VFeF₆ in R3̄ | r²SCAN+rVV10 | total magnetic moment per atom 0.4 μB/atom
CaMn₂P₂ in P3̄m1 | MVS | total magnetic moment per atom 1.0 μB/atom
W₃Fe in Fm3̄m | PBEsol (remark: not the ground state) | total magnetic moment per atom 0.5 μB/atom
Ni₂GeO₄ (nickel germanate) in Fd3̄m, -1% (001) biaxial strain | PBEsol | total magnetic moment per atom 0.6 μB/atom
MnIn₂S₂Se₂ in P1, lattice fixed to that of MnGa₂S₂Se₂ | M08-HX | total magnetic moment per atom 0.7 μB/atom
MgMoF₆ in R3̄ | LDA | total magnetic moment per atom 0.2 μB/atom
Nd2BiO2 in I4/mmm | PBEsol | total magnetic moment per atom 1.2 μB/atom
Ni₂AuCu in P4/mmm | r²SCAN+SOC | total magnetic moment per atom 0.3 μB/atom
RuCo2Ni2 in C2/m | LDA | total magnetic moment per atom 0.8 μB/atom
Fe₉Ge in C2/m, under an applied pressure of 10 GPa | r2SCAN | total magnetic moment per atom 2.2 μB/atom
CrIr₃ in P2/m | MS1 (remark: not the ground state) | total magnetic moment per atom 0.0 μB/atom
LiRuCl₆ in P1̄ | optPBE-vdW | total magnetic moment per atom 0.0 μB/atom
Y₃Fe₂Cd in P4/mmm | r2SCAN (remark: doubtful: it relaxed to a cell whose proportions differ from the given one's by over 8%) | total magnetic moment per atom 0.6 μB/atom
MoF5 in C2/c | r2SCAN | total magnetic moment per atom 0.2 μB/atom
Co3N in P6322 | rMS-RPBEl | total magnetic moment per atom 0.8 μB/atom
Cd₂Fe₃Si in R3̄m | r²SCAN+SOC | total magnetic moment per atom 1.3 μB/atom
MgMnCo₄Au₂N₂ in I4/mmm | r2SCAN | total magnetic moment per atom 0.9 μB/atom
CoPdNi4 in Cmmm, +0.75% biaxial strain in the (001) plane | HSE06 (remark: doubtful: the cell isn't fully relaxed) | total magnetic moment per atom 1.0 μB/atom
EuCa₂Zn₂ in Cmmm | PBEsol+U | total magnetic moment per atom 1.5 μB/atom
Mg₄Mn₄Sn₃Ge in I4mm | HSE06 | total magnetic moment per atom 1.4 μB/atom
TiBiS₂ in P6̄m2, +5.4% [112̄0]/[0001] shear strain | SCAN | total magnetic moment per atom 0.2 μB/atom
Nd3SrN in Pm-3m | HSE06 | total magnetic moment per atom 2.4 μB/atom
Sc₅FeSe₆ in P3̄1m | rev-vdW-DF2 (remark: not the ground state) | total magnetic moment per atom 0.2 μB/atom
Fe₂Co₃Ge in P3̄m1, [0001] axis strained uniaxially by -3% | HSE06 | total magnetic moment per atom 1.8 μB/atom